Within HSE06, O8 Si1 Sn6 (space group F-43m, no. 216) is found to have a Nv*K* (electrons, HSE06) of 3.9, a smallest principal electron effective mass (HSE06) of 0.49 m₀, an effective mass m* of electrons along the axis of largest mass from the HSE06 hybrid functional of 0.49 m₀, a smallest HSE06-calculated vertical energy difference between the electron band and the next band near the CB edge of 1.15 eV, an assured electron Fermi-surface complexity factor Nv*K* at the HSE06 level of 3.9 and an assured electron DOS mass mde calculated with the HSE06 hybrid functional of 1.21 m₀.
tetragonal BaWO4 was studied in HSE06, where its Nv*K* (electrons, HSE06) equals 2.1, its smallest principal electron effective mass (HSE06) equals 1.72 m₀, its effective mass m* of electrons along the axis of largest mass from the HSE06 hybrid functional equals 6.58 m₀, its smallest HSE06-calculated vertical energy difference between the electron band and the next band near the CB edge equals 0.00 eV, its assured electron Fermi-surface complexity factor Nv*K* at the HSE06 level equals 2 and its assured electron DOS mass mde calculated with the HSE06 hybrid functional equals 3.07 m₀.
O6 Sc1 Y3 (space group R-3, no. 148) was studied in HSE06, where its Nv*K* (electrons, HSE06) equals 1, its smallest principal electron effective mass (HSE06) equals 0.49 m₀, its effective mass m* of electrons along the axis of largest mass from the HSE06 hybrid functional equals 0.57 m₀, its smallest HSE06-calculated vertical energy difference between the electron band and the next band near the CB edge equals 0.25 eV, its assured electron Fermi-surface complexity factor Nv*K* at the HSE06 level equals 1 and its assured electron DOS mass mde calculated with the HSE06 hybrid functional equals 0.52 m₀.
pyrochlore La2Sn2O7 was studied in HSE06, where its Nv*K* (electrons, HSE06) equals 1, its smallest principal electron effective mass (HSE06) equals 0.35 m₀, its effective mass m* of electrons along the axis of largest mass from the HSE06 hybrid functional equals 0.35 m₀, its smallest HSE06-calculated vertical energy difference between the electron band and the next band near the CB edge equals 1.83 eV, its assured electron Fermi-surface complexity factor Nv*K* at the HSE06 level equals 1 and its assured electron DOS mass mde calculated with the HSE06 hybrid functional equals 0.35 m₀.
scheelite-type LuVO4 (space group I41/a) was studied in HSE06, where its Nv*K* (electrons, HSE06) equals 1.1, its smallest principal electron effective mass (HSE06) equals 1.83 m₀, its effective mass m* of electrons along the axis of largest mass from the HSE06 hybrid functional equals 6.24 m₀, its smallest HSE06-calculated vertical energy difference between the electron band and the next band near the CB edge equals 0.14 eV, its assured electron Fermi-surface complexity factor Nv*K* at the HSE06 level equals 1.1 and its assured electron DOS mass mde calculated with the HSE06 hybrid functional equals 2.57 m₀.
Ba3 La4 O9 (space group R3, no. 146) was studied in HSE06, where its Nv*K* (electrons, HSE06) equals 0.9, its smallest principal electron effective mass (HSE06) equals 0.52 m₀, its effective mass m* of electrons along the axis of largest mass from the HSE06 hybrid functional equals 0.63 m₀, its smallest HSE06-calculated vertical energy difference between the electron band and the next band near the CB edge equals 1.06 eV, its assured electron Fermi-surface complexity factor Nv*K* at the HSE06 level equals 0.9 and its assured electron DOS mass mde calculated with the HSE06 hybrid functional equals 0.56 m₀.
Within HSE06, BaSn(AsO4)2 (space group C2/m) is found to have a Nv*K* (electrons, HSE06) of 1, a smallest principal electron effective mass (HSE06) of 0.37 m₀, an effective mass m* of electrons along the axis of largest mass from the HSE06 hybrid functional of 0.56 m₀, a smallest HSE06-calculated vertical energy difference between the electron band and the next band near the CB edge of 2.45 eV, an assured electron Fermi-surface complexity factor Nv*K* at the HSE06 level of 1 and an assured electron DOS mass mde calculated with the HSE06 hybrid functional of 0.47 m₀.
Within HSE06, Ca2 O4 Sn1 (space group Fd-3m, no. 227) is found to have a Nv*K* (electrons, HSE06) of 1, a smallest principal electron effective mass (HSE06) of 0.38 m₀, an effective mass m* of electrons along the axis of largest mass from the HSE06 hybrid functional of 0.38 m₀, a smallest HSE06-calculated vertical energy difference between the electron band and the next band near the CB edge of 2.52 eV, an assured electron Fermi-surface complexity factor Nv*K* at the HSE06 level of 1 and an assured electron DOS mass mde calculated with the HSE06 hybrid functional of 0.37 m₀.